Relaxed structures from a DFT study of these cases:
- an O vacancy with added H near the interface of HfO2 on Ge(001)
- an O vacancy near the interface of HfO2 on Ge(001)

They can include metastable forms and reference structures, such as a clean host or a free molecule. Learned potentials proposed many of the starting structures, and made any amorphous part.

A periodic cell (Ge88H5Hf37O85, charge +1), relaxed in r2SCAN:
215
Lattice="11.3521 0 0 0 11.3521 0 -0.0988 -0.4446 27.7928" pbc="T T T"
Ge 0.33 2.426 0.49
Ge 8.165 5.492 0.529
Ge 5.883 7.917 0.514
Ge 11.117 8.723 0.484
Ge 2.638 0.06 0.609
Ge 5.117 3.198 0.65
Ge 3.299 4.953 0.649
Ge 8.816 11.232 0.702
Ge 9.831 6.985 1.695
Ge 7.088 9.756 1.728
Ge 4.2 1.356 1.941
Ge 4.197 6.864 1.926
Ge 1.455 4.064 1.951
Ge 6.938 4.061 2.031
Ge 1.311 9.886 1.982
Ge 10.092 1.362 2.087
Ge 11.293 5.576 3.175
Ge 5.666 11.198 3.202
Ge 2.787 8.392 3.265
Ge 8.49 8.382 3.256
Ge 8.495 2.72 3.362
Ge 5.64 5.572 3.448
Ge 2.774 2.647 3.456
Ge 0.02 11.234 3.53
Ge 7.074 1.234 4.7
Ge 9.916 4.198 4.723
Ge 1.365 6.954 4.666
Ge 4.244 9.814 4.689
Ge 4.211 4.113 4.793
Ge 7.085 7.021 4.769
Ge 9.874 9.773 4.764
Ge 1.419 1.29 4.924
Ge 5.671 2.684 6.135
Ge 2.786 5.564 6.129
Ge 11.326 8.357 6.131
Ge 11.312 2.768 6.2
Ge 8.506 5.602 6.171
Ge 5.652 8.429 6.162
Ge 2.873 11.199 6.223
Ge 8.479 11.217 6.154
Ge 7.073 4.139 7.544
Ge 4.203 6.985 7.544
Ge 4.288 1.303 7.614
Ge 9.879 1.31 7.575
Ge 1.41 4.179 7.596
Ge 9.929 6.993 7.614
Ge 1.395 9.763 7.565
Ge 7.089 9.832 7.591
Ge -0.025 -0.135 8.946
Ge 5.63 5.561 8.947
Ge 5.713 -0.106 9.016
Ge 2.849 2.755 8.992
Ge 8.488 2.761 8.99
Ge 0.002 5.58 9.015
Ge 2.793 8.359 9.002
Ge 8.523 8.446 9.02
Ge 1.4 1.293 10.319
Ge 7.058 6.993 10.342
Ge 4.255 9.797 10.335
Ge 7.104 1.346 10.432
Ge 9.953 4.149 10.402
Ge 4.237 4.197 10.456
Ge 1.375 6.982 10.486
Ge 9.95 9.859 10.484
Ge 2.859 -0.104 11.678
Ge 8.537 5.651 11.736
Ge 0.005 2.665 11.777
Ge 5.672 2.753 11.841
Ge 5.624 8.372 11.772
Ge 8.578 0.018 11.878
Ge 2.746 5.538 11.921
Ge 0.022 8.44 11.945
Ge 7.287 4.092 13.141
Ge 7.043 9.919 13.076
Ge 4.131 1.357 13.165
Ge 1.511 9.943 13.232
Ge 1.336 4.038 13.302
Ge 4.174 7.001 13.28
Ge 9.921 6.984 13.328
Ge 10.052 1.331 13.408
Ge 5.929 5.686 14.294
Ge 5.5 -0.15 14.443
Ge 10.844 5.063 14.499
Ge 8.242 8.395 14.521
Ge 9.126 3.278 14.612
Ge 0.477 0.214 14.743
Ge 2.349 2.202 14.654
O 6.793 7.276 14.718
Ge 3.16 8.81 14.654
O 4.344 10.081 15.297
H 6.279 0.53 15.585
H 11.274 5.347 15.925
O 5.908 5.256 16.027
O 11.201 10.618 16.072
O 3.109 2.618 16.204
O 8.701 3.06 16.348
O 2.556 8.527 16.275
O 8.07 8.855 16.258
O 3.02 5.639 16.394
O 8.472 5.995 16.683
Hf 6.607 7.181 16.843
O -0.04 7.929 17.057
O 5.007 8.168 17.223
H 0.348 2.625 17.268
Hf 7.44 4.254 17.42
Hf 1.852 6.936 17.435
O 4.371 0.626 17.505
O 8.056 0.566 17.467
O 0.257 1.687 17.489
O 5.679 3.09 17.477
Hf 3.938 4.44 17.631
Hf 4.059 9.883 17.632
O 2.096 10.819 17.574
Hf 2.518 1.397 17.873
O 0.271 5.666 17.856
Hf 0.327 9.771 17.89
Hf 6.247 1.227 18.095
Hf 8.177 9.909 18.116
Hf 9.837 6.813 18.163
O 2.183 3.427 18.296
O 6.169 10.364 18.263
Hf 9.646 1.627 18.441
O 5.792 5.697 18.376
O 7.687 7.77 18.524
O 10.02 10.977 18.523
O 7.923 2.715 18.936
O 2.843 5.779 18.926
O 1.912 8.447 18.857
O 10.416 3.487 19.009
O 8.275 5.274 18.952
O 9.971 8.714 19.03
Hf 0.811 4.423 19.373
O 4.034 9.971 19.641
O 2.755 1.181 19.883
Hf 6.78 6.509 19.923
O 5.76 1.009 19.993
O 4.262 3.762 19.957
O 0.645 10.489 20.004
O 10.303 6.116 20.052
O 7.948 10.323 20.125
Hf 9.055 4.123 20.46
O 6.01 8.236 20.522
O 10.146 1.295 20.588
Hf 2.466 9.163 20.739
Hf 9.9 10.134 20.696
Hf 5.884 10.303 20.706
O 1.137 2.946 20.823
Hf 3.418 5.458 20.883
Hf 4.388 2.086 21.02
O 1.3 5.522 21.042
Hf 1.005 0.94 21.169
O 7.86 5.54 21.332
O 3.371 7.415 21.293
O 5.371 5.815 21.48
O 9.494 8.459 21.843
O 10.462 4.346 21.885
Hf 10.901 6.673 21.924
O 8.08 3.087 21.989
O 0.834 8.307 21.964
O 4.188 9.605 22.062
O 1.987 10.765 22.136
O 5.353 0.397 22.372
Hf 5.146 7.821 22.416
O 10.821 10.974 22.36
O 8.163 0.295 22.527
O 3.043 1.721 22.476
O 5.28 3.147 22.64
Hf 0.953 3.963 22.622
O 3.001 4.419 22.583
Hf 9.474 1.687 22.711
Hf 6.755 4.536 22.726
O 6.721 9.314 22.697
O 0.335 1.922 23.116
Hf 3.607 -0.146 23.415
O 9.505 6.426 23.396
O 6.744 6.782 23.35
O 0.692 5.821 23.54
Hf 0.613 9.682 23.468
Hf 8.363 8.19 23.62
Hf 6.735 -0.175 23.898
Hf 3.744 3.261 24.059
O 4.567 7.48 24.321
O 2.475 9.665 24.271
O 9.539 3.376 24.404
O 10.345 8.907 24.447
O 1.663 3.625 24.627
O 7.295 4.662 24.628
O 9.642 0.914 24.671
O 4.956 10.448 24.743
O 2.939 1.372 24.922
O 7.013 1.559 24.947
O 4.739 4.735 24.918
O 8.029 9.884 24.878
O 0.408 -0.326 25.123
Hf 0.935 1.635 25.136
Hf 9.274 5.37 25.082
Hf 6.047 6.312 25.283
Hf 1.377 5.683 25.483
O 8.079 7.03 25.47
Hf 3.636 8.789 25.649
Hf 9.801 10.484 25.617
Hf 8.61 2.27 25.818
O 2.179 7.433 25.843
O 10.924 5.689 26.167
O 10.975 2.304 26.639
O 5.242 7.799 26.668
O 8.591 4.1 26.914
O 2.489 4.737 26.884
O 8.645 0.435 27.013
H 5.481 2.354 27.033
H 0.373 7.922 26.982
O 3.303 9.949 27.239
O 1.481 0.857 27.57
O 6.694 6.022 27.602
O 9.908 9.639 27.609

A periodic cell (Ge88H5Hf37O85, charge -1), relaxed in r2SCAN:
215
Lattice="11.3521 0 0 0 11.3521 0 -0.0988 -0.4446 27.7928" pbc="T T T"
Ge 0.295 2.433 0.48
Ge 5.819 7.931 0.525
Ge 11.06 8.741 0.461
Ge 2.615 0.06 0.605
Ge 5.072 3.206 0.644
Ge 3.258 4.969 0.649
Ge 8.101 5.502 0.55
Ge 8.756 11.261 0.699
Ge 9.781 6.999 1.689
Ge 7.044 9.762 1.723
Ge 4.168 1.359 1.939
Ge 1.417 4.066 1.944
Ge 4.155 6.858 1.947
Ge 6.883 4.056 2.046
Ge 1.273 9.875 1.963
Ge 10.05 1.369 2.083
Ge 11.247 5.575 3.164
Ge 5.624 11.196 3.202
Ge 2.735 8.382 3.271
Ge 8.443 8.387 3.254
Ge 2.734 2.647 3.448
Ge 8.451 2.716 3.368
Ge 5.587 5.559 3.471
Ge 11.325 11.222 3.516
Ge 7.029 1.224 4.706
Ge 9.875 4.196 4.716
Ge 1.313 6.939 4.672
Ge 4.199 9.808 4.681
Ge 4.155 4.097 4.82
Ge 7.045 7.014 4.763
Ge 9.827 9.765 4.774
Ge 1.377 1.282 4.9
Ge 11.278 8.339 6.142
Ge 5.602 8.409 6.149
Ge 5.624 2.662 6.154
Ge 11.273 2.755 6.185
Ge 2.717 5.544 6.155
Ge 8.466 5.597 6.164
Ge 2.824 11.194 6.204
Ge 8.422 11.204 6.169
Ge 7.038 4.135 7.535
Ge 4.157 6.972 7.541
Ge 1.358 9.76 7.55
Ge 4.227 1.272 7.625
Ge 9.846 1.303 7.562
Ge 1.337 4.151 7.63
Ge 9.886 6.962 7.63
Ge 7.022 9.801 7.597
Ge 5.579 5.538 8.938
Ge 11.288 11.202 8.931
Ge 2.797 2.728 9.01
Ge 8.468 2.761 8.97
Ge 2.746 8.354 8.99
Ge 8.479 8.423 9.017
Ge 5.62 11.184 9.033
Ge 11.275 5.541 9.074
Ge 1.345 1.259 10.335
Ge 7.062 1.317 10.333
Ge 7.013 6.966 10.329
Ge 4.17 9.74 10.417
Ge 9.871 4.108 10.5
Ge 4.197 4.174 10.455
Ge 1.343 6.983 10.471
Ge 9.919 9.839 10.466
Ge 2.746 -0.15 11.751
Ge 8.553 0.048 11.785
Ge -0.007 2.622 11.839
Ge 5.653 2.675 11.763
Ge 8.4 5.621 11.804
Ge 5.607 8.308 11.808
Ge 2.727 5.57 11.904
Ge -0.016 8.418 11.944
Ge 7.039 9.949 12.976
Ge 4.053 1.388 13.112
Ge 7.117 4.046 13.184
Ge 1.404 4.016 13.294
Ge 9.858 6.968 13.303
Ge 10.012 1.223 13.424
Ge 4.241 6.897 13.36
Ge 1.36 9.952 13.364
Ge 5.489 -0.124 14.32
Ge 10.822 5.015 14.409
Ge 8.192 8.429 14.438
Ge 9.063 3.236 14.503
Ge 5.333 4.998 14.524
Ge 3.154 8.758 14.589
O 6.762 7.405 14.699
Ge 2.813 2.618 14.887
Ge 0.446 0.314 15.001
O 4.408 10.023 15.191
O 4.335 3.662 15.259
H 6.288 0.555 15.464
H 11.18 5.284 15.863
H 10.201 9.949 15.954
O 6.022 5.297 16.162
O 8.275 8.937 16.191
O 8.689 3.084 16.254
O 3.209 5.697 16.315
O 2.704 8.462 16.262
O 10.853 10.554 16.341
O 8.564 6.013 16.675
Hf 6.753 7.22 16.706
O 0.18 7.804 16.943
O 5.076 8.03 17.278
O 4.388 0.678 17.382
Hf 1.989 6.822 17.388
Hf 4.211 9.805 17.412
O 2.155 10.687 17.371
O 5.861 3.037 17.473
Hf 7.589 4.248 17.452
Hf 4.274 4.509 17.515
O 8.282 0.561 17.562
O 6.225 10.368 17.8
O 2.54 3.251 17.851
O 0.41 5.594 17.935
Hf 6.319 1.135 17.968
Hf 2.535 1.21 18.006
Hf 0.551 9.54 18.014
Hf 9.965 6.78 18.104
Hf 8.295 9.896 18.128
O 5.897 5.587 18.497
O 7.722 7.8 18.489
O 0.517 1.333 18.641
O 10.009 8.798 18.574
Hf 9.755 1.617 18.687
O 2.974 5.607 18.826
O 10.54 3.582 18.948
O 1.972 8.242 18.884
O 8.066 2.777 19.009
O 8.448 5.311 18.955
Hf 1.114 4.116 19.123
O 9.799 -0.277 19.395
O 4.039 9.891 19.489
O 5.78 0.928 19.866
O 2.93 1.084 19.941
O 4.318 3.708 19.95
Hf 6.898 6.549 19.892
O 0.966 10.313 19.872
O 7.577 10.142 20.049
O 10.303 6.449 20.084
Hf 9.183 4.121 20.463
O 5.956 8.194 20.543
Hf 2.478 9.132 20.722
Hf 5.66 10.271 20.668
Hf 0.839 0.839 20.776
O 10.081 1.852 20.794
O 1.269 2.849 20.798
O 1.367 5.348 20.824
Hf 3.476 5.427 20.813
Hf 4.516 2.079 21.012
Hf 9.197 10.353 21.21
O 7.946 5.568 21.323
O 3.372 7.355 21.317
O 5.428 5.805 21.494
O 10.53 4.465 21.934
Hf 10.916 6.701 21.939
O 8.112 3.165 22.047
O 0.856 8.349 22.007
O 9.4 8.508 21.951
O 4.141 9.586 22.045
O 1.961 10.897 22.071
O 10.839 -0.209 22.194
O 5.383 0.36 22.311
O 8.23 0.28 22.437
Hf 5.147 7.762 22.398
O 3.227 1.804 22.543
Hf 1.058 3.968 22.522
O 5.388 3.18 22.637
O 3.093 4.448 22.552
Hf 6.805 4.607 22.715
O 6.748 9.298 22.747
Hf 9.546 1.908 22.808
O 0.274 2.094 23.256
Hf 3.574 -0.077 23.369
O 0.838 5.856 23.442
O 6.742 6.777 23.402
Hf 0.601 9.833 23.373
O 9.551 6.458 23.483
Hf 8.335 8.166 23.744
Hf 6.705 -0.212 23.894
Hf 3.815 3.265 24.03
O 4.557 7.509 24.326
O 2.424 9.765 24.256
O 9.453 3.381 24.445
O 10.339 9.035 24.413
O 1.774 3.685 24.598
O 9.431 0.918 24.654
O 7.269 4.672 24.673
O 4.949 10.475 24.692
O 2.985 1.391 24.943
O 6.857 1.568 24.913
O 7.994 9.899 24.938
O 0.342 -0.178 25.047
O 4.721 4.77 24.98
Hf 9.253 5.369 25.134
Hf 1.005 1.745 25.157
Hf 5.997 6.306 25.324
Hf 1.424 5.713 25.407
O 8.077 7.031 25.546
Hf 3.6 8.828 25.608
Hf 9.795 10.557 25.619
Hf 8.432 2.28 25.813
O 2.161 7.488 25.812
O 10.968 5.669 26.094
O 10.983 2.34 26.624
O 5.185 7.823 26.678
O 2.461 4.814 26.895
H 0.27 7.929 26.937
O 8.567 0.498 27.029
H 5.452 2.368 27.029
O 8.554 4.097 26.951
O 3.289 9.98 27.213
O 1.455 0.858 27.575
O 6.624 6.023 27.611
O 9.873 9.694 27.599

A periodic cell (Ge88H5Hf37O85, charge -1), relaxed in r2SCAN:
215
Lattice="11.3521 0 0 0 11.3521 0 -0.0988 -0.4446 27.7928" pbc="T T T"
Ge 0.285 2.414 0.471
Ge 8.113 5.487 0.534
Ge 5.832 7.918 0.522
Ge 11.067 8.719 0.458
Ge 2.609 0.051 0.601
Ge 5.066 3.186 0.635
Ge 3.257 4.949 0.646
Ge 8.77 11.234 0.674
Ge 9.781 6.983 1.687
Ge 7.048 9.751 1.717
Ge 4.16 1.347 1.939
Ge 1.408 4.051 1.935
Ge 4.155 6.843 1.935
Ge 6.881 4.042 2.026
Ge 1.271 9.86 1.961
Ge 10.041 1.347 2.075
Ge 11.24 5.557 3.162
Ge 5.618 11.181 3.197
Ge 2.731 8.363 3.266
Ge 8.439 8.371 3.251
Ge 2.721 2.632 3.446
Ge 8.439 2.698 3.357
Ge 5.582 5.54 3.46
Ge 11.314 11.202 3.512
Ge 7.017 1.211 4.703
Ge 9.862 4.177 4.71
Ge 1.305 6.923 4.67
Ge 4.191 9.792 4.676
Ge 4.145 4.085 4.816
Ge 7.035 6.998 4.755
Ge 9.816 9.748 4.776
Ge 1.361 1.265 4.897
Ge 11.266 8.319 6.143
Ge 5.59 8.392 6.144
Ge 5.607 2.645 6.153
Ge 11.257 2.736 6.182
Ge 2.704 5.528 6.157
Ge 8.452 5.579 6.158
Ge 2.807 11.175 6.199
Ge 8.404 11.187 6.17
Ge 7.022 4.121 7.532
Ge 4.142 6.962 7.541
Ge 4.203 1.256 7.623
Ge 9.829 1.286 7.562
Ge 1.319 4.131 7.629
Ge 9.87 6.942 7.63
Ge 1.343 9.743 7.553
Ge 6.999 9.785 7.601
Ge 5.56 5.524 8.934
Ge 11.269 11.184 8.932
Ge 2.772 2.706 9.014
Ge 8.447 2.743 8.969
Ge 2.73 8.339 8.997
Ge 8.464 8.409 9.015
Ge 5.58 11.161 9.037
Ge 11.254 5.516 9.078
Ge 1.321 1.236 10.348
Ge 7.029 1.298 10.318
Ge 6.991 6.955 10.323
Ge 4.173 4.162 10.449
Ge 4.125 9.735 10.448
Ge 9.848 4.081 10.51
Ge 1.323 6.963 10.468
Ge 9.904 9.82 10.47
Ge 5.625 2.659 11.75
Ge 2.682 -0.17 11.807
Ge 8.517 0.032 11.769
Ge 8.374 5.608 11.799
Ge 5.587 8.296 11.808
Ge -0.037 2.584 11.859
Ge 2.7 5.549 11.906
Ge -0.012 8.411 11.946
Ge 7.019 9.936 12.975
Ge 4.029 1.386 13.116
Ge 7.081 4.033 13.17
Ge 1.377 3.989 13.299
Ge 9.855 6.953 13.274
Ge 9.942 1.199 13.437
Ge 4.219 6.886 13.355
Ge 1.265 9.963 13.456
Ge 5.48 -0.116 14.312
Ge 10.797 5.004 14.401
Ge 8.211 8.418 14.408
Ge 9.027 3.235 14.488
Ge 5.3 4.984 14.514
O 6.787 7.362 14.644
Ge 3.14 8.757 14.578
Ge 2.776 2.595 14.899
Ge 0.158 0.259 15.221
O 4.392 10.041 15.195
O 4.26 3.698 15.292
H 6.282 0.577 15.445
H 11.158 5.288 15.851
O 6.012 5.282 16.143
O 8.672 3.066 16.242
O 8.225 8.866 16.177
O 2.717 8.512 16.27
O 3.179 5.787 16.358
H 2.059 10.678 16.358
O 10.725 10.713 16.633
O 8.569 5.983 16.655
Hf 6.793 7.196 16.654
O 0.11 7.897 17.028
O 5.11 7.997 17.27
O 2.136 10.704 17.325
O 4.385 0.663 17.404
Hf 7.576 4.224 17.443
Hf 1.941 6.935 17.434
Hf 4.326 9.766 17.422
O 5.846 3.039 17.485
Hf 4.256 4.582 17.498
O 8.28 0.592 17.6
O 6.281 10.371 17.705
O 2.577 3.284 17.881
O 0.403 5.628 17.92
Hf 6.323 1.148 17.969
Hf 8.343 9.903 18.008
Hf 2.581 1.296 18.091
Hf 9.941 6.742 18.12
Hf 0.261 9.655 18.14
O 7.706 7.797 18.449
O 5.871 5.59 18.491
O 0.597 1.422 18.672
Hf 9.816 1.62 18.651
O 9.936 8.69 18.806
O 10.556 3.597 18.932
O 8.414 5.319 18.929
O 2.936 5.633 18.856
O 1.925 8.313 18.923
O 8.112 2.788 18.998
Hf 1.121 4.169 19.13
O 9.968 10.998 19.257
O 4.111 9.913 19.476
O 1.109 10.464 19.842
O 5.812 0.939 19.869
Hf 6.883 6.566 19.862
O 3.003 1.138 19.992
O 4.34 3.741 20.003
O 7.631 10.213 19.964
O 10.286 6.282 20.101
Hf 9.199 4.163 20.435
O 5.992 8.225 20.534
Hf 2.522 9.18 20.696
Hf 5.74 10.296 20.698
O 10.113 1.773 20.753
O 1.317 2.91 20.797
Hf 3.477 5.45 20.837
Hf 0.898 0.903 20.853
O 1.348 5.401 20.866
Hf 4.582 2.11 21.047
Hf 9.267 10.328 21.115
O 7.938 5.584 21.293
O 3.4 7.39 21.305
O 5.43 5.831 21.497
Hf 10.968 6.687 21.917
O 9.417 8.502 21.901
O 8.123 3.168 22.016
O 10.53 4.397 21.956
O 0.871 8.362 21.952
O 4.181 9.622 22.037
O 2 10.919 22.101
O 10.881 -0.26 22.155
O 5.432 0.393 22.324
O 8.285 0.25 22.386
Hf 5.167 7.788 22.388
Hf 1.062 3.975 22.538
O 3.267 1.825 22.558
O 3.099 4.486 22.589
O 5.407 3.209 22.678
Hf 6.829 4.629 22.698
O 6.77 9.326 22.704
Hf 9.554 1.906 22.767
O 0.319 2.042 23.185
Hf 3.618 -0.067 23.384
O 9.577 6.455 23.444
O 6.768 6.801 23.383
Hf 0.64 9.818 23.357
O 0.837 5.866 23.454
Hf 8.367 8.17 23.699
Hf 6.758 -0.195 23.882
Hf 3.821 3.293 24.05
O 2.472 9.749 24.242
O 4.588 7.521 24.318
O 9.498 3.377 24.425
O 10.371 9.016 24.382
O 9.492 0.903 24.616
O 1.75 3.675 24.599
O 7.297 4.695 24.647
O 5.001 10.494 24.692
O 2.982 1.394 24.949
O 6.938 1.575 24.898
O 8.029 9.888 24.906
O 0.38 -0.209 25.036
O 4.739 4.787 25.006
Hf 1.002 1.723 25.133
Hf 9.275 5.377 25.105
Hf 6.029 6.321 25.314
Hf 1.432 5.711 25.418
O 8.113 7.04 25.519
Hf 3.623 8.823 25.612
Hf 9.828 10.534 25.595
Hf 8.52 2.268 25.81
O 2.191 7.477 25.82
O 10.975 5.672 26.096
O 10.961 2.303 26.608
O 5.212 7.828 26.674
O 8.573 4.092 26.929
O 2.458 4.783 26.889
H 0.288 7.903 26.942
O 8.603 0.465 26.999
H 5.432 2.342 27.018
O 3.294 9.983 27.205
O 1.445 0.844 27.565
O 6.647 6.023 27.592
O 9.888 9.667 27.579

A periodic cell (Ge88H5Hf37O85, charge -1), relaxed in r2SCAN:
215
Lattice="11.3521 0 0 0 11.3521 0 -0.0988 -0.4446 27.7928" pbc="T T T"
Ge 0.343 2.41 0.511
Ge 8.164 5.492 0.527
Ge 5.866 7.91 0.501
Ge 11.125 8.719 0.486
Ge 2.637 0.016 0.63
Ge 5.109 3.185 0.627
Ge 3.292 4.955 0.627
Ge 8.811 11.248 0.68
Ge 9.834 6.977 1.692
Ge 7.092 9.745 1.71
Ge 4.21 1.333 1.929
Ge 1.468 4.052 1.95
Ge 4.204 6.836 1.937
Ge 6.931 4.04 2.021
Ge 1.314 9.847 2.01
Ge 10.085 1.349 2.093
Ge 11.293 5.553 3.172
Ge 5.67 11.176 3.198
Ge 2.785 8.348 3.288
Ge 8.489 8.366 3.252
Ge 2.785 2.627 3.447
Ge 8.484 2.695 3.368
Ge 5.635 5.534 3.462
Ge 0.005 11.207 3.536
Ge 7.071 1.2 4.713
Ge 9.918 4.17 4.72
Ge 1.36 6.908 4.688
Ge 4.247 9.788 4.687
Ge 4.205 4.075 4.824
Ge 7.09 6.991 4.764
Ge 9.864 9.741 4.789
Ge 1.422 1.266 4.907
Ge 5.669 2.638 6.161
Ge 11.318 2.733 6.195
Ge 2.766 5.516 6.172
Ge 8.512 5.57 6.17
Ge 11.325 8.316 6.152
Ge 5.65 8.39 6.156
Ge 2.866 11.174 6.213
Ge 8.455 11.175 6.188
Ge 7.083 4.106 7.547
Ge 4.277 1.248 7.635
Ge 9.89 1.274 7.568
Ge 1.385 4.122 7.648
Ge 9.93 6.939 7.636
Ge 4.206 6.957 7.551
Ge 1.408 9.733 7.566
Ge 7.055 9.772 7.63
Ge 5.633 5.527 8.945
Ge -0.031 11.165 8.939
Ge 2.856 2.7 9.024
Ge 8.507 2.721 8.983
Ge 2.808 8.339 9.017
Ge 8.518 8.383 9.04
Ge -0.029 5.527 9.082
Ge 5.645 11.158 9.069
Ge 1.403 1.211 10.322
Ge 7.109 1.273 10.365
Ge 7.049 6.936 10.376
Ge 9.904 4.092 10.489
Ge 4.258 4.172 10.462
Ge 1.396 6.965 10.483
Ge 4.206 9.723 10.49
Ge 9.951 9.798 10.483
Ge 8.573 -0.026 11.83
Ge 0.046 2.604 11.766
Ge 5.718 2.678 11.767
Ge 8.441 5.576 11.847
Ge 2.727 11.158 11.822
Ge 2.8 5.574 11.92
Ge 5.678 8.299 11.881
Ge 0.041 8.403 11.953
Ge 4.119 1.375 13.064
Ge 7.115 9.883 13.136
Ge 1.465 3.97 13.221
Ge 10.123 1.18 13.338
Ge 7.155 4.013 13.27
Ge 9.935 6.931 13.292
Ge 4.282 6.916 13.425
Ge 1.307 9.931 13.48
Ge 5.493 -0.12 14.333
Ge 9.206 3.15 14.435
Ge 10.909 4.967 14.355
Ge 5.37 5.014 14.589
Ge 8.31 8.314 14.57
Ge 3.151 8.779 14.652
Ge 2.87 2.594 14.807
O 6.936 7.213 14.779
Ge 0.454 0.426 15.087
O 4.269 10.17 15.178
O 4.26 3.78 15.308
H 6.218 0.577 15.503
H 11.239 5.2 15.819
O 9.059 2.827 16.262
O 6.064 5.231 16.271
O 2.727 8.541 16.354
O 8.396 8.658 16.387
O 3.199 5.875 16.527
O 10.805 -0.078 16.569
O 8.642 5.839 16.799
Hf 6.715 7.144 16.805
H 1.94 3.638 16.882
O 0.029 8.188 17.003
O 5.275 8.37 16.953
O 8.024 0.354 17.187
Hf 7.715 4.06 17.253
O 4.355 0.695 17.412
Hf 4.129 9.93 17.446
O 5.877 3.084 17.476
Hf 1.845 7.025 17.483
O 2.093 10.74 17.529
O 2.443 3.331 17.649
Hf 4.254 4.622 17.621
O 0.246 5.754 17.676
Hf 9.842 1.549 17.94
Hf 9.914 7.054 17.942
Hf 6.329 1.174 17.999
Hf 2.46 1.274 18.07
Hf 8.16 9.901 18.145
Hf 0.228 9.986 18.108
O 6.116 10.376 18.297
O 5.411 6.028 18.55
O 7.754 7.616 18.569
O 0.503 1.31 18.66
O 8.088 2.347 18.755
O 10.323 3.515 18.793
O 9.737 -0.202 18.91
O 7.782 4.826 19.032
O 2.519 5.6 18.956
O 1.738 8.392 18.981
O 9.903 8.868 18.956
Hf 0.468 4.737 19.459
O 3.927 9.885 19.489
O 4.248 3.784 19.823
O 10.373 6.313 19.812
O 5.764 1.049 19.901
O 2.869 1.157 19.974
Hf 6.753 6.44 19.951
O 0.55 10.436 20.101
O 7.74 10.218 20.155
Hf 8.915 3.725 20.369
Hf 5.71 10.291 20.532
O 6.017 8.222 20.554
O 1.251 3.152 20.671
Hf 2.39 9.182 20.743
Hf 3.34 5.475 20.812
Hf 0.843 1.089 20.919
O 10.12 1.704 20.853
Hf 9.612 10.268 20.893
Hf 4.487 2.165 20.981
O 1.233 5.712 21.131
O 7.922 5.401 21.305
O 3.357 7.422 21.253
O 10.481 4.463 21.508
O 5.333 5.795 21.494
Hf 10.805 6.742 21.847
O 9.434 8.47 21.824
O 0.81 8.325 22.022
O 4.171 9.634 21.982
O 8.031 2.978 22.07
O 1.944 10.913 22.073
O 5.408 0.392 22.274
O 10.813 -0.256 22.371
O 8.338 0.047 22.42
Hf 5.127 7.804 22.381
O 3.192 1.819 22.487
O 2.945 4.475 22.544
O 5.299 3.218 22.599
Hf 0.903 4.048 22.554
Hf 6.78 4.578 22.742
Hf 9.471 1.652 22.779
O 6.704 9.229 22.834
O 0.344 2.04 23.029
Hf 3.611 -0.078 23.32
O 6.724 6.731 23.342
O 9.442 6.438 23.351
Hf 0.639 9.788 23.419
O 0.5 5.795 23.565
Hf 8.339 8.204 23.672
Hf 6.747 -0.237 23.797
Hf 3.688 3.278 23.996
O 2.525 9.697 24.168
O 4.575 7.508 24.314
O 9.657 3.433 24.404
O 10.354 8.957 24.396
O 1.647 3.685 24.595
O 9.874 0.973 24.743
O 7.294 1.54 24.697
O 7.352 4.663 24.666
O 4.97 10.551 24.693
O 2.852 1.402 24.863
O 4.766 4.737 24.875
O 8.069 9.945 24.91
Hf 0.839 1.676 25.039
Hf 9.309 5.413 25.058
O 0.49 -0.35 25.156
Hf 6.031 6.3 25.277
Hf 1.337 5.705 25.461
O 8.082 7.068 25.465
Hf 3.613 8.813 25.594
Hf 9.865 10.482 25.629
O 2.145 7.473 25.744
Hf 8.713 2.31 25.811
O 10.912 5.739 26.219
O 11.008 2.342 26.663
O 5.201 7.785 26.661
O 8.622 4.102 26.926
O 2.485 4.823 26.876
O 8.661 0.473 27
H 5.484 2.347 27.009
H 0.386 7.948 26.978
O 3.279 9.936 27.214
O 1.452 0.797 27.642
O 6.694 6.02 27.585
O 9.924 9.65 27.607
